Computed values

Crystal; System; Functional; Remark; Adsorption-induced change in the spin magnetic moment of the ferromagnetic slab [μB per molecule]
bare Ni(111); ordered monolayer of the thiol C11H24S (R-SH → RS* + ½ H2, R = undecyl), 4.81 molecules per nm², 1 per cell; rev-vdW-DF2; "not checked against measurements; uncertain by about 0.2 μB"; -0.5
bare Co(0001); ordered monolayer of the phosphonic acid C10H6F17O3P (R-PO(OH)2 → RPO3H* + ½ H2, R = 1H,1H,2H,2H-perfluorodecyl), 3.17 molecules per nm², 1 per cell; rev-vdW-DF2; "not checked against measurements; uncertain by about 0.2 μB"; 0.0